* Hg2Cd2S2SeTe (Amm2): GGA-PBEsol E_mix (ref. Cd4S2SeTe and Hg4S2SeTe, both Amm2) 3.287 meV/atom
* BiCs3Te3 (R3m): r²SCAN volume per atom 49.7 Å³ per atom
* Ir7SbSi10 (Pm), middle dopant–dopant configuration: HSE electronic density of states near the Fermi level (within about 0.4 eV) 0.147 states/eV per atom
* C49 zirconium disilicide (100) surface, 5.5 Å slab: GGA-PBEsol surface energy σ 2.23 J/m²
* TiMg2GeN4 (Pmn21): revTPSS directionally averaged hole effective mass (harmonic mean) 1.436 m_0
* Sn2Al3RhSc3 (10-10) surface (P-62m), 18.0 Å slab: r²SCAN+D3(BJ)+SOC electronic density of states near the Fermi level (within about 0.2 eV) 0.376 states/eV per atom
* BaCuBi (P-6m2), (11-20) surface, 11.6 Å film: GGA-PBEsol calculated energy band gap 0.00 eV
* HfLi2Na2O4 (001) surface (C2/m), 6.1 Å slab: BEEF-vdW calculated energy band gap 2.60 eV
* TiPt2Zn2 (C2/m), (001) surface, 13.3 Å film: vdW-DF-C09 WF 4.03 eV
* RhIrLa2B2N2 (001) surface (P-4m2), 7.5 Å slab: MGGAC electronic density of states near the Fermi level (within about 0.2 eV) 0.274 states/eV per atom
* Ag3Ti2 (P4/nmm): DFT-LDA calculated energy band gap 0.00 eV
* Ti4Hf3CN6 (R3m), Sn dopant on a Ti site (site 3 of 4), 25% Sn-doped: TM electronic density of states near the Fermi level (within about 0.4 eV) 0.291 states/eV per atom
* In3Y10Te3 (P-62m): HSE12s electronic density of states near the Fermi level (within about 0.4 eV) 0.610 states/eV per atom
* CrNa2F4 (P21/c), O dopant on a F site (3-fold site), substitution level 1/16: DFT-LDA cell spin magnetic moment 15 Bohr magnetons, maximum atom-resolved spin moment 3.966 Bohr magnetons
* Td-tungsten ditelluride, freestanding sheet, 1-layer: r²SCAN+rVV10 average distance from each atom to its closest neighbor 2.741 Å, height difference Δz between the highest and lowest atoms 4.149 Å, a 3.487 Å, cell length b 6.277 Å
* FGT (Fe3GeTe2) (P63/mmc), freestanding sheet, 1-layer: TM WF 4.26 eV